Calculations on the reaction O-InCl2* + H2O → O-InCl(OH)* + HCl (co-reactant's ligand exchange; following O-H* + InCl3 → O-InCl2* + HCl; the grafted In is bonded to one O and one OH of the surface) on hydroxylated cubic bixbyite In<sub>2</sub>O<sub>3</sub>(111) with 3.4 bridging OH groups per nm² (1.78 nm² cell) with RPBE//r2SCAN+rVV10 (remark: not checked against measurements) yield an adsorption energy before reaction (negative if bound) of -0.51 eV, a reaction energy (from the separated reactants to the separated products) of 0.82 eV, a reaction energy (from the separated reactants to the adsorbed products, before desorption) of 0.70 eV and a desorption energy of the gaseous product of 0.12 eV.
Calculations on an O atom (bonded to 3 In and 1 Zn at 2.06 to 2.19 Å) in a-In–Ga–Zn–O with cation ratio In:Ga:Zn = 10:1:1 (defect-free, quenched sample 5) with LAK on r2SCAN geometries (remark: such values missed their lab check; a learned potential made the glass; the sign means little, as η is near 1) yield a quadrupole coupling C_Q of ¹⁷O of -2.37 MHz.
With binary-encounter-Bethe (BEB) theory on G0W0 levels//ωB97X-D3(BJ), we obtain for gaseous SiH3(tBu) (name: (tert-butyl)silane) (remark: not checked against measurements) an electron-impact ionization rate coefficient (Maxwellian electrons, kT = 2 eV) of 2.8e-16 m³/s, an electron-impact ionization rate coefficient (Maxwellian electrons, kT = 3 eV) of 2.7e-15 m³/s, an electron-impact ionization rate coefficient (Maxwellian electrons, kT = 5 eV) of 2e-14 m³/s and an electron-impact ionization rate coefficient (Maxwellian electrons, kT = 10 eV) of 1.1e-13 m³/s.
With LAK on r2SCAN geometries, we obtain for an O atom (bonded to 2 In and 1 Zn at 1.94 to 2.08 Å) in amorphous indium-zinc oxide (2:1 In:Zn) (defect-free, quenched sample 6) (remark: such values missed their lab check; a learned potential made the glass) a quadrupole coupling C_Q of ¹⁷O of 4.51 MHz.
With LC-ωPBE-D3(BJ)/SMD//B3LYP-D4, we obtain for the aqueous cleavage of the Al-N bond of AlF2(H2O)-NHAl(OH)2(H2O) (a cluster model of AlN) by HCl (3 further explicit waters, etchant at 1 mol/L, its parts already together, a path on which the metal first binds the new group) (remark: this method missed its lab check; the metal has fewer neighbors than in many solids, so may react far more easily than its film; the metal may hold too few waters; ωB97M-V's barriers on metals are below measured ones; forms with a further bridge, which can be much lower, were left out) a Gibbs energy barrier at 25 °C (largest rise from the reactants or any minimum reached first) of 72.7 kJ/mol and a log10 of the Eyring rate per bond in s⁻¹ (25 °C, 1 mol/L of preassociated etchant) of 0.1.
Calculations on near-surface N migration away from the bulk at stepped Ru(10-15) (the most weakly bound atom of an adsorbed layer of 9.9 N atoms/nm² (10 per cell), with the others left on the surface, from its most stable site up to 2.15 Å deep to that on the surface) with rev-vdW-DF2 (remark: not checked against measurements; the saddle leads to a state with another adatom moved) yield an overall barrier (without zero-point energy) of 1.55 eV.
Calculations on a bilayer of WSSe (Se-W-S from the bottom) on WSSe (S-W-Se from the bottom) in AbA BcB stacking (at -4% biaxial strain, sites lettered from the bottom, anions in capitals) with r2SCAN+rVV10 (remark: not checked against measurements) yield a theoretical band gap of 1.6 eV.
Calculations on a hydroxyl's O at interstitial H (charge +1) in a-In–Ga–Zn–O with cation ratio In:Ga:Zn = 1:2:1 with HSE06 on r2SCAN geometries (remark: such values missed their lab check; a learned potential made the glass; some sites include a lasting rearrangement of the glass) yield a size of the quadrupole coupling C_Q of ¹⁷O (mean over 32 sites) of 6.16 MHz, a size of the quadrupole coupling C_Q of ¹⁷O (lowest of 32 sites) of 4.55 MHz, a size of the quadrupole coupling C_Q of ¹⁷O (highest of 32 sites) of 8.08 MHz, a scatter (1σ) of the size of the quadrupole coupling C_Q of ¹⁷O (over 32 sites) of 0.96 MHz, a size of the quadrupole coupling C_Q of ¹⁷O (mean over the 8 sites where it's bonded to 2 Ga) of 6.89 MHz and a size of the quadrupole coupling C_Q of ¹⁷O (mean over the 5 sites where it's bonded to 1 Ga and 1 Zn) of 5.99 MHz.
With r²SCAN, we obtain for Zn solute at a Σ27 [1-10](115) symmetric tilt GB in FCC Cu (one solute atom per 1.00 nm²) (remark: this method missed its lab check) a segregation energy from a substitutional site in bulk Cu (negative if bound) (most stable site) of -0.10 eV.
With HSE06-D3(BJ)//r2SCAN+rVV10, we obtain for the reaction ZrI2* + F* + SiI4(g) → ZrI3* + SiFI3(g) at a top Zr atom (originally bonded to 6 F) on β-ZrF<sub>4</sub> (-111) surface (1.80 nm² cell) (remark: not checked against measurements) a reaction energy of the ligand's uptake of -0.05 eV.
Calculations on Cd incorporated on the Si sublattice in alpha-quartz SiO<sub>2</sub> (charge +2, spin 2, about C2 symmetry, nucleus: Cd with 4 O at 2.12 to 2.13 Å, part of the defect, 2.12 Å from the atom with the most spin) with PBEsol on HSE06 geometries (remark: a lower, rearranged state exists; the ground state is unsure) yield a net spin on the atom (in its Voronoi cell) of 0.050 electrons.
Calculations on an O atom (bonded to 1 In and 2 Ga at 1.81 to 2.33 Å) in a-In–Ga–Zn–O with cation ratio In:Ga:Zn = 2:1:2 (defect-free, quenched sample 5) with LAK on r2SCAN geometries (remark: such values missed their lab check; a learned potential made the glass) yield a quadrupole coupling C_Q of ¹⁷O of 4.93 MHz.
With PBEsol, we obtain for cubic InSb [F-43m, cubic] (in shear on (111) along [1-10], other stresses relaxed) (remark: the same calculation in r2SCAN missed its lab check) an ideal shear strength (first peak of the true stress) of 2.67 GPa.
Calculations on the reaction Sn-O + H2O → Sn-OH + H-O of one molecule with one Sn-O bond in a-SnO<sub>2</sub> (at one 1.97 Å bond picked for a low product, with the attacked Sn bonded to 5 O, and the leaving O to 2 Sn at an angle of 142° to the bond) with r2SCAN+rVV10 (remark: a learned potential made the glass; other bonds change too; the attacked bond doesn't fully break) yield a zero-point correction to the transition-state energy (relative to the free gas and the empty glass) of 0.02 eV and a zero-point correction to the reaction energy (from the free gas and the empty glass) of 0.13 eV.
Calculations on a short-circuited metal-ferroelectric-metal capacitor with (001)-oriented Pca21 Hf<sub>0.5</sub>Zr<sub>0.5</sub>O<sub>2</sub> and RuAl(110) electrodes (8 cation planes thick, ordered alloy, CsCl-type RuAl strained to fit the film, abrupt single-domain model, polarization counted from cubic fluorite, with 1/2 N added for each outermost cation at its top interface) with PBEsol on r2SCAN+rVV10 geometries (remark: not checked against measurements) yield a difference between the polarities in the two interfaces' mean electron barrier (polarized up minus down) of -0.17 eV and an energy difference between the polarities (polarized up minus down) of -0.33 J/m².
With r2SCAN+rVV10, we obtain for the etch step *HfF5 + HF(g) → *HfF5-F + H (on 1 O) (HF splitting its H-F bond) on amorphous HfO<sub>2</sub> with 6.7 F/nm² (at a site where one Hf atom starts bonded to F at 1.89, F at 2.06, F at 2.09, F at 2.15, F at 2.16, O at 1.96 Å, 1.19 nm² cell) (remark: one patch of a glass that a learned potential made; one site of one small amorphous model; the surface is metastable, as it has a lower form) a Hf-F distance at the transition state (a bond that the reaction forms) of 2.22 Å, a F-H distance at the transition state (a bond that the reaction breaks) of 1.15 Å and a lower bound on the transition state's imaginary frequency of 397 cm-1.